{"compound": "HoTmAg2Te4", "space_group": "Cmm2", "method": "r2SCAN+rVV10", "conduction-band effective mass [m0]": 0.55}